DFT results

Task: estimate the r2SCAN result for an In atom (bonded to 6 O; 3.57 Å from the defect) at an O vacancy holding one H (charge +1; as H on metal; the missing O was bonded to 2 In, 1 Ga and 1 Zn; nearest metals Ga at 1.6 Å, Zn at 2.1 Å, In at 2.4 Å, In at 2.5 Å and Ga at 3.2 Å) in amorphous In-Ga-Zn-O (In:Ga:Zn = 4:1:1) (remark: not checked against measurements; a learned potential made the glass; without the cell's charged background, about 0.2 eV higher per unit of positive charge; with the core hole its sign may differ).
Answer: In 1s binding energy shift in the initial-state approximation, relative to the In mean in the pristine film -0.25 eV and ΔEB(In 1s, initial state) with respect to the same site in the defect-free cell -0.09 eV

Q: What does LDA give for polar orthorhombic (Pca21) Hf0.5Zr0.5O2 with N on 1.56% of the anion sites and F on 1.56% of the anion sites (stress-free, one quasi-random Hf16Zr16O62NF cell, uniform polarization reversal through the tetragonal structure) (remark: the same calculation in r2SCAN+rVV10 missed its lab check; real films switch at far lower fields)?
A: The intrinsic Ec from the steepest slope of the path (forward) is 14.9 MV/cm and the backward intrinsic coercive field (maximum-slope estimate from the switching path) is 14.3 MV/cm.

Task: estimate the HISS result for F_O in amorphous In-Ga-Zn-O (In:Ga:Zn = 1:1:4) (at an O site with original bond lengths of 1.85 and 1.85 Å (Ga–O) and 1.92 Å (Zn–O)) (remark: a learned potential made the glass; not checked against measurements; one site in one model).
Answer: Fermi level, counted upwards from the conduction band minimum, at which the ion takes two electrons and parts into a neutral O vacancy and a distant ion (charge +1) 0.51 eV

Task: estimate the RPBE on r2SCAN geometries result for In migration by the vacancy mechanism in Ta2AlC [P63/mmc] (on Al's site, paired with a vacancy of Al) (remark: not checked against measurements; activation energies built on it missed their lab check).
Answer: in-plane migration barrier, (001) plane 0.64 eV and energy of the highest solute–vacancy exchange transition state above the lowest-energy solute–vacancy pair 0.55 eV

Q: What does rev-vdW-DF2 give for the band of the C-H stretch of CH bonded to two C and Hf (5 modes per cell) at the reacting site after the step O-Hf(C5H5)(NMe2)(OH)* + H2O → O-Hf(C5H5)(OH)2* + HNMe2 (earlier: HfCp(NMe2)3 binds at O-H and loses NMe2 as HNMe2, then H2O replaces the grafted group's NMe2 with OH, releasing HNMe2) on α-cristobalite SiO2(101) with 4.9 single silanols per nm² (1.6 nm² cell) (remark: the product may have lower forms)?
A: The average length of the bonds undergoing the stretching vibration is 1.090 Å.

Q: What does transition-state theory on HSE06-D3(BJ)//r2SCAN+rVV10 give for the reaction SiH2(g) + CH3* → CH2(SiH3)* (insertion in a surface bond) at a surface Si atom on 3C-SiC(001)-2×1, otherwise covered with H (neighbouring Si atom carrying H, lateral cell area 1.52 nm²) (remark: not checked against measurements; a structure isn't fully relaxed)?
A: The log₁₀ of the rate of crossing the barrier from the gas, per free site, in s⁻¹, at p = 1 Torr and T = 1100 °C is 1.5, the log₁₀ of the rate of crossing the barrier from the gas, per free site, in s⁻¹, at p = 1 Torr and T = 1350 °C is 1.8 and the log₁₀ of the rate of crossing the barrier from the gas, per free site, in s⁻¹, at p = 1 Torr and T = 1600 °C is 2.0.

Q: What does RPBE ΔSCF on r2SCAN+rVV10 geometries give for a surface Ir atom (bonded to 9 Ir, and to N of the adsorbate; 1.2 Å below the adsorbate-free surface's top heavy atom) beside reacted SiH2(NMe2)2 (split into C4H12N2Si (on Ir and O), H (on O) and H (on Ir)) on O-covered Ir(111) (0.25 ML, fcc sites, 2×2) (coverage 0.98 × 10¹⁴ cm⁻²) (remark: its lab check passed, but had no case like this; other products may be lower)?
A: The binding energy of the Ir 4f7/2 photoemission line (zero at the Fermi level, calibrated using one measured line) is 60.74 eV and the binding energy offset of the iridium 4f7/2 photoemission peak from the substrate's own peak is -0.07 eV.

Q: What does HSE06 ΔSCF on r2SCAN geometries give for an In atom (with a share of the trapped electrons; neighbours O at 2.19, 2.19, 2.27, 2.36 and 2.40 Å; nearest metal Ga at 2.74 Å; 2.23 Å from the defect) at an O vacancy holding one H (charge -1; as H on metal; the missing O was bonded to 1 In and 2 Ga; nearest metals Ga at 1.7 Å, Ga at 1.9 Å, In at 2.2 Å, In at 3.2 Å and Ga at 3.5 Å) in amorphous InGaO_x (In/Ga = 1/2) (remark: not checked against measurements; a learned potential made the glass; the structure isn't a minimum in HSE06; metals trap two of the electrons, and in HSE06 such forms are almost never as stable as charge +1; without the cell's charged background, about 0.2 eV higher per unit of positive charge)?
A: The In 3d BE shift vs. mean In BE of the defect-free film is -0.51 eV.

Task: estimate the rev-vdW-DF2 result for the elementary step *SiCl2N(CH3)2 → *SiClN(CH3)2 + *Cl on tetragonal-phase MoSi2(110) with mixed Mo/Si termination (remark: this method missed its lab check; no saddle was found on the path).
Answer: energy barrier of the proposed pathway from the adsorbed reactant 0.12 eV

Q: What does HSE06 give for Ge substituting for Zr paired with Ta substituting for Zr (Ge_{Zr}–Ta_{Zr}) in monoclinic zirconium dioxide [P21/c] (charge 0, spin 1/2, about C1 symmetry, nucleus: Zr with 7 O at 2.05 to 2.28 Å, 3.65 Å from the atom with the most spin) (remark: hardly checked against measurements for such a metal; this charge is never the stable one; the isotropic part lacks core polarization)?
A: The b(⁹¹Zr) (axial hf coupling, A∥ = a + 2b) is -1.42 MHz.

Q: What does r2SCAN+rVV10 give for the reaction Ge-Ge + NH3 → Ge-NH2 + H-Ge of one molecule with one Ge-Ge bond in GeSe glass (scission of a representative 2.64 Å Ge–Ge bond, attacked end attached to 2 Se and 1 Ge, leaving end to 2 Se and 2 Ge at 109°, 111° and 131° relative to the scissile bond) (remark: barely checked against measurements; a learned potential made the glass; other bonds change too; probably about 0.2 eV too low, to judge by coupled cluster on molecules)?
A: The activation energy Ea from the lowest-energy pre-reaction state at the bond is 1.93 eV.

Q: What does DD-PBE0 on HSE06 geometries give for Ni substituting for Zn (Ni_{Zn}) in wurtzite zinc(II) oxide (charge 0, spin 1, about Cs symmetry, nucleus: O with 3 Zn at 1.96 to 1.97 Å and 1 Ni at 1.99 Å, 1.99 Å from the atom with the most spin)?
A: The ¹⁷O quadrupole coupling constant is 1.19 MHz and the net unpaired spin inside the atomic Voronoi polyhedron is 0.033 electrons.

Q: What does PBE0-D3(BJ)//ωB97X-D3(BJ) give for the gas-phase ion-pair formation e⁻ + SeMe(NiPr2) → Se(NiPr2)⁺ + CH3⁻ + e⁻ (remark: not checked against measurements)?
A: The thermochemical threshold Eth(0 K) is 9.50 eV.

Task: estimate the r2SCAN ΔSCF on r2SCAN+rVV10 geometries result for a surface Hf atom (bonded to 6 O, and to O of the adsorbate; 1.8 Å below the adsorbate-free surface's top heavy atom; one of 3 alike) beside intact adsorbed Ti(OMe)4 on hydroxylated (-111) surface of monoclinic HfO2 with 2.3 terminal and 2.3 bridging OH groups per nm² (coverage 0.76 × 10¹⁴ cm⁻²) (remark: its lab check passed, but had no case like this; a bond of the surface opens; less sure for a transition metal in a compound).
Answer: binding energy offset of the hafnium 4f7/2 photoemission peak from the substrate's own peak 0.18 eV, Hf 4f7/2 initial-state shift vs. the substrate line 0.14 eV and ΔBE_final(Hf 4f7/2) vs. substrate peak 0.04 eV

Task: estimate the PBEsol result for Ti randomly substituted for Al in titanium trialuminide [I4/mmm] (D022 structure, 3.1 per 100 lattice sites (4% of the Al sites), ferromagnetic starting moments) (remark: relaxed without spin).
Answer: typical nearest-neighbour Ti–Ti separation 3.32 Å, typical nearest-neighbor distance from Ti to Al 2.70 Å and typical nearest-neighbour Al–Al separation 2.70 Å

Task: estimate the HSE06 on r2SCAN+rVV10 geometries result for Ge- and Ti-codoped o-Hf0.5Zr0.5O2 (Pca2₁), Ge at 6.25% and Ti at 6.25% of the cation sublattice (zero pressure, one Hf14Zr14Ge2Ti2O64 SQS) (remark: not checked against measurements).
Answer: calculated bandgap (counting any defect levels) 4.67 eV